First-principles data

RPBE on r2SCAN geometries run on trigonal Al₃Ni₂ in P3̄m1, No. 164, Ga diffusion via vacancies, substitutional on the Ni site, paired with V_Ni (remark: not checked against measurements; the whole cell distorts, so it may depend on the cell's size; an upper bound; activation energies built on it missed their lab check) finished: activation energy for migration within the (001) plane = 2.55 eV, Em (3D), upper bound = 2.73 eV, maximum saddle-point energy of the dopant-moving jumps, with the lowest dopant–vacancy pair as zero = 1.34 eV
DFT-r2SCAN run on c-boron nitride, S-C pair (S(N)–C(B)), ground-state structure at each charge state q (remark: the pair may not be bound; not checked against measurements) finished: relaxation volume for q = +2, EF at the VBM = 8.7 Å^3, relaxation volume for q = +2, EF at the CBM = 9.7 Å^3, strain derivative of the defect formation energy, dE_f/dε, for biaxial tension in the (001) plane, q = +2, EF at the VBM = -333 meV/%, dE_f/dε (uniaxial stress ∥ [110], tensile ε > 0, q = +2, EF = E_VBM) = -168 meV/%
r2SCAN with a full core hole run on amorphous Ga-Zn oxide (Ga:Zn = 5:1), O atom (neighbours Ga at 1.81 Å (which has 4 O), Ga at 1.90 Å (3 O), Zn at 1.96 Å (4 O); 3.1 Å from the defect) at an O vacancy (charge 0; the missing O was bonded to 3 Ga; nearest metals Ga at 1.5 Å, Ga at 1.5 Å, Ga at 2.4 Å, Ga at 2.9 Å and Ga at 3.3 Å), 1 eV broadening, energy scale calibrated to ZnO's measured peak (remark: such values missed their lab check; a learned potential made the glass) finished: O K-edge absorption threshold (taken at a cross-section of 0.25 Mb) = 532.39 eV, intensity-weighted mean energy of the O K-edge absorption (528–548 eV) = 538.73 eV, O K-edge XAS peak position (1st of 3 peaks) = 535.0 eV, position of the 2nd of 3 oxygen K-edge absorption peaks = 537.4 eV, oxygen K-edge NEXAFS peak position (3rd peak out of 3) = 547.3 eV
HSE06 on r2SCAN geometries run on amorphous In-Ga-Zn oxide (In:Ga:Zn = 1:1:4), Zn atom (bonded to 4 O; 3.80 Å from the defect) at an O vacancy (charge +2; the missing O was bonded to 1 In, 1 Ga and 2 Zn; nearest metals Zn at 2.6 Å, In at 2.6 Å, Ga at 2.7 Å, Zn at 2.8 Å and Ga at 3.2 Å) (remark: such values missed their lab check; a learned potential made the glass) finished: ⁶⁷Zn quadrupole coupling constant (C_Q) = 30.2 MHz
BEEF-vdW on rev-vdW-DF2 geometries run on clean NiAl(110) surface, ordered monolayer of the thiol C10H5F17S (R-SH → RS* + ½ H2, R = 1H,1H,2H,2H-perfluorodecyl), molecules packed at 3.46 per nm², 2 to a cell (remark: not checked against measurements) finished: energy change per molecule on reaction of the gas with the uncoated surface (negative if energy is released) = -1.62 eV, substrate work function before coating = 4.91 eV
optB88-vdW//rev-vdW-DF2 run on I abstraction from adsorbed SiI₃N(C(CH₃)(NCH₃))(CH₃), giving SiI₂N(C(CH₃)(NCH₃))(CH₃)* and I*, on Ni/Si-terminated NiSi(010) (axes b < a < c) (remark: the same calculation in rev-vdW-DF2 missed its lab check) finished: apparent activation barrier, referenced to the gas-phase reactant = -1.80 eV
harmonic transition-state theory on r2SCAN+rVV10//rev-vdW-DF2 run on the reaction Ti(N(CH3)2)2Cl2* → Ti(N(CH3)2)2Cl* + Cl* on Al-terminated Al3Ti(110) precovered with 17.1 H per nm², 1.4 nm² cell (remark: the same calculation in rev-vdW-DF2 missed its lab check on clean surfaces' barriers; the layer rearranges into a higher form than its reference, and a lower one may exist; the barrier may be far too high, as the path may not begin at the reactant's lowest pose; the search may have missed a lower arrangement of the layer; may be too fast, as any rise to the separated fragments isn't counted) finished: log₁₀ of the forward rate constant kf (s⁻¹) at 200 °C = 6.3, log₁₀ of the forward rate constant kf (s⁻¹) at 300 °C = 7.6, log₁₀ of the forward rate constant kf (s⁻¹) at 400 °C = 8.6
rev-vdW-DF2//r2SCAN+rVV10 run on clean AlAs(110) surface, reaction Te (adatom) + As (top layer) → Te (top layer) + As (adatom) (an adatom's exchange into the top layer), 1.36 nm² surface cell (remark: not checked against measurements) finished: ΔE_rxn = 0.16 eV, reaction energy for forming the product at the most favourable site found = 0.18 eV
PBE0-D3(BJ)//ωB97X-D3(BJ) run on gas-phase protolysis Cu(P(CH3)3)Cp + N2H4 → Cu(P(CH3)3)(NH2NH) + CpH (remark: the same calculation in ωB97M-V missed its lab check on activation energies; the saddle lies below the separated products) finished: enthalpy of the singlet transition state relative to the separated reactants at 298 K = 80.2 kJ/mol
PBEsol + non-self-consistent spin-orbit coupling on rescaled r2SCAN geometries run on cubic hafnium nitride in Fm3̄m, No. 225, unsupported (111) film with a thickness of 2.99 nm, made, 23 atomic layers thick, Hf-terminated top and bottom, current in the [12̄1] direction at 300 K (remark: not checked against measurements; a slightly lower magnetic state may exist) finished: conductance per unit width in the ballistic limit (Fermi energy shifted by -0.2 eV) = 24.3 G₀/nm, conductance per unit width in the ballistic limit (Fermi energy shifted by -0.1 eV) = 25.1 G₀/nm, conductance per unit width in the ballistic limit (Fermi energy shifted by +0.1 eV) = 25.6 G₀/nm, conductance per unit width in the ballistic limit (Fermi energy shifted by +0.2 eV) = 26.9 G₀/nm
HSE06 ΔSCF run on amorphous ZrO₂ on an amorphous Al₂O₃ substrate, Zr atom (bonded to 7 O at 2.03 to 2.60 Å; 2.4 Å from the defect's centre; 3.9 Å into the amorphous ZrO2 from the interface) at an O vacancy (charge 0; 4.1 Å into the amorphous ZrO2 from the interface) in a stack (remark: atoms' shifts narrowly missed their lab check; one small model of the interface; includes a wider rearrangement of the stack) finished: Zr 3d BE shift (reference: mean peak position inside the amorphous ZrO₂, defect absent) = -1.66 eV
PBEsol on r2SCAN geometries run on cubic rhodium aluminide in Pm3̄m, No. 221, Zr solute, chemical potentials bounded by the elemental phases or spontaneous vacancy formation, competing compounds not considered (remark: the same calculation in r2SCAN missed its lab check) finished: activation energy for Al-vacancy-mediated diffusion at equilibrium under Rh-rich conditions, referenced to the most stable site = 2.29 eV, equilibrium Ea for Al-vacancy-assisted diffusion from the ground-state site, Al-rich = 4.23 eV